DFT results

Crystal & Case & Functional & Remark & Result \\
\hline
amorphous In-Ga oxide (In:Ga = 2:1) & O atom (bonded to 2 In and 1 Ga; 2.83 Å from the defect) at an O vacancy (charge 0; the missing O was bonded to 1 In and 2 Ga; nearest metals In at 1.8 Å, Ga at 1.8 Å, Ga at 2.7 Å, Ga at 3.0 Å and In at 3.6 Å) & HSE06 on r2SCAN geometries & such values missed their lab check; a learned potential made the glass; the structure isn't a minimum in HSE06; it may ionize in a larger cell & quadrupole coupling C_Q of ¹⁷O 5.61 MHz \\
amorphous In-Ga mixed oxide with a molar In-to-Ga ratio of 1:5 & O atom (bonded to 1 In and 2 Ga; to 3 Ga without the defect; 3.52 Å from the defect) at an O vacancy holding two H (charge +2; as one H on metal and a hydroxyl; the missing O was bonded to 3 Ga; nearest metals Ga at 1.8 Å, Ga at 2.1 Å, Ga at 2.1 Å, Ga at 3.1 Å and Ga at 3.6 Å) & HSE06 on r2SCAN geometries & such values missed their lab check; a learned potential made the glass & quadrupole coupling C_Q of ¹⁷O -4.56 MHz \\
amorphous Ga-Zn mixed oxide with a molar Ga-to-Zn ratio of 1:2 & O atom (bonded to 1 Ga and 2 Zn at 1.80 to 1.97 Å), pristine, quenched model 7 & r2SCAN with semicore states & such values missed their lab check; a learned potential made the glass & quadrupole coupling C_Q of ¹⁷O 4.13 MHz \\
amorphous InGaZnO₄ & O atom (bonded to 1 In, 1 Ga and 1 Zn; 3.06 Å from the defect) at an O vacancy with one H 3.5 Å away (charge -1; as H on metal; the missing O was bonded to 3 In and 1 Ga; the metals nearest to the vacant site are In at 1.6 Å, In at 1.8 Å, In at 2.2 Å, Zn at 3.5 Å and Ga at 3.6 Å) & LAK on r2SCAN geometries & such values missed their lab check; a learned potential made the glass; metals trap two of the electrons, and in HSE06 such forms are almost never as stable as charge +1; the sign means little, as η is near 1 & quadrupole coupling C_Q of ¹⁷O -4.42 MHz \\
amorphous In-Zn mixed oxide with a molar In-to-Zn ratio of 2:1 & O atom (bonded to 2 In and 2 Zn; 2.97 Å from the defect) at interstitial H (charge -1; as H on metal; nearest metals In at 1.8 Å, Zn at 2.2 Å, Zn at 2.5 Å, In at 2.7 Å and In at 3.0 Å) & r²SCAN & such values missed their lab check; a learned potential made the glass; usually not the lowest form at this charge; includes a lasting rearrangement of the glass & quadrupole coupling C_Q of ¹⁷O 1.20 MHz; field-gradient asymmetry η 0.54 \\
amorphous In-Ga-Zn-O (In:Ga:Zn = 5:1:3) & O atom (bonded to 1 In, 1 Ga and 1 Zn at 1.83 to 2.08 Å), pristine, quenched model 6 & LAK on r2SCAN geometries & such values missed their lab check; a learned potential made the glass & quadrupole coupling C_Q of ¹⁷O 3.42 MHz \\
amorphous In-Ga mixed oxide with a molar In-to-Ga ratio of 1:1 & O atom (bonded to 3 In; 3.35 Å from the defect) at an O vacancy with one H 2.1 Å away (charge -1; as H on metal; the missing O was bonded to 2 In and 1 Ga; the metals nearest to the vacant site are Ga at 1.6 Å, In at 2.0 Å, In at 2.2 Å, In at 3.7 Å and Ga at 3.7 Å) & LAK on r2SCAN geometries & such values missed their lab check; a learned potential made the glass; it may ionize in a larger cell; metals trap two of the electrons, and in HSE06 such forms are almost never as stable as charge +1 & quadrupole coupling C_Q of ¹⁷O 5.42 MHz \\
amorphous In-Ga-Zn-O (In:Ga:Zn = 2:1:3) & O atom (bonded to 1 In and 2 Zn; 3.27 Å from the defect) at an O vacancy holding two H (charge +2; as one H on metal and a hydroxyl; the missing O was bonded to 3 In and 1 Zn; nearest metals In at 2.1 Å, In at 2.1 Å, Zn at 2.5 Å, In at 2.6 Å and Zn at 3.2 Å) & r²SCAN & such values missed their lab check; a learned potential made the glass & quadrupole coupling C_Q of ¹⁷O 4.09 MHz; field-gradient asymmetry η 0.82 \\
amorphous In-Ga-Zn-O (In:Ga:Zn = 2:1:2) & O atom (bonded to 2 In, 1 Ga and 1 Zn; 2.79 Å from the defect) at an O vacancy holding two H (charge +2; as one H on metal and a hydroxyl; the missing O was bonded to 2 In and 1 Zn; nearest metals In at 1.8 Å, Zn at 2.5 Å, Zn at 2.7 Å, In at 2.8 Å and Zn at 3.2 Å) & HSE06 on r2SCAN geometries & such values missed their lab check; a learned potential made the glass; the structure isn't a minimum in HSE06; includes a lasting rearrangement of the glass; the sign means little, as η is near 1 & quadrupole coupling C_Q of ¹⁷O 4.00 MHz \\
amorphous Ga₂O₃ & O atom (bonded to 2 Ga; 2.67 Å from the defect) at interstitial H (charge -1; as a hydroxyl; nearest metals Ga at 2.3 Å, Ga at 2.3 Å, Ga at 2.4 Å, Ga at 2.5 Å and Ga at 2.9 Å) & r²SCAN & such values missed their lab check; a learned potential made the glass; metals trap two of the electrons; includes a lasting rearrangement of the glass & quadrupole coupling C_Q of ¹⁷O -5.54 MHz; field-gradient asymmetry η 0.77 \\
amorphous In-Ga-Zn oxide (In:Ga:Zn = 1:3:6) & O atom (of a hydroxyl; neighbours Zn at 1.99 Å (which has 4 O), Zn at 2.01 Å (4 O), Zn at 2.04 Å (4 O); H at 0.971 Å; 0.97 Å from the defect) at interstitial H (charge +1; as a hydroxyl; nearest metals Zn at 2.5 Å, Zn at 2.5 Å, Zn at 2.6 Å, Ga at 3.1 Å and In at 3.6 Å) & LAK on r2SCAN geometries & such values missed their lab check; a learned potential made the glass; includes a lasting rearrangement of the glass & quadrupole coupling C_Q of ¹⁷O -6.69 MHz; field-gradient asymmetry η 0.29 \\
amorphous In-Zn oxide (In:Zn = 1:2) & O atom (of a hydroxyl; neighbours Zn at 1.97 Å (which has 4 O), Zn at 2.02 Å (4 O), Zn at 2.14 Å (4 O); H at 0.969 Å; 0.97 Å from the defect) at interstitial H (charge -1; as a hydroxyl; nearest metals Zn at 2.5 Å, Zn at 2.6 Å, Zn at 2.7 Å, Zn at 2.8 Å and Zn at 2.9 Å) & LAK on r2SCAN geometries & such values missed their lab check; a learned potential made the glass; it may ionize in a larger cell; metals trap two of the electrons, and in HSE06 such forms are almost never as stable as charge +1; includes a lasting rearrangement of the glass & quadrupole coupling C_Q of ¹⁷O -7.11 MHz; field-gradient asymmetry η 0.10 \\
amorphous Ga-Zn mixed oxide with a molar Ga-to-Zn ratio of 1:1 & O atom (bonded to 1 Ga and 2 Zn; 3.93 Å from the defect) at an O vacancy (charge +2; the missing O was bonded to 2 Ga and 1 Zn; nearest metals Ga at 2.0 Å, Ga at 2.1 Å, Zn at 2.1 Å, Ga at 2.2 Å and Ga at 3.2 Å) & HSE06 on r2SCAN geometries & such values missed their lab check; a learned potential made the glass; includes a lasting rearrangement of the glass & quadrupole coupling C_Q of ¹⁷O 5.72 MHz \\
amorphous Ga-Zn mixed oxide with a molar Ga-to-Zn ratio of 2:1 & O atom (bonded to 2 Ga and 1 Zn; 2.99 Å from the defect) at an O vacancy holding one H (charge +1; as H on metal; the missing O was bonded to 2 Ga and 1 Zn; nearest metals Ga at 1.7 Å, Zn at 3.0 Å, Ga at 3.0 Å, Ga at 3.2 Å and Ga at 3.5 Å) & LAK on r2SCAN geometries & such values missed their lab check; a learned potential made the glass; includes a lasting rearrangement of the glass & quadrupole coupling C_Q of ¹⁷O 5.51 MHz \\
amorphous In-Ga mixed oxide with a molar In-to-Ga ratio of 1:2 & O atom (bonded to 1 In and 2 Ga; 3.20 Å from the defect) at an O vacancy with one H 3.4 Å away (charge +1; as H on metal; the missing O was bonded to 1 In and 3 Ga; the metals nearest to the vacant site are Ga at 1.8 Å, Ga at 2.0 Å, Ga at 2.2 Å, In at 2.7 Å and Ga at 3.3 Å) & LAK on r2SCAN geometries & such values missed their lab check; a learned potential made the glass & quadrupole coupling C_Q of ¹⁷O 5.13 MHz \\
amorphous In-Ga-Zn-O (In:Ga:Zn = 2:3:1) & O atom (bonded to 1 In and 2 Ga at 1.90 to 2.14 Å), pristine, quenched model 4 & r2SCAN with semicore states & such values missed their lab check; a learned potential made the glass & quadrupole coupling C_Q of ¹⁷O 5.67 MHz \\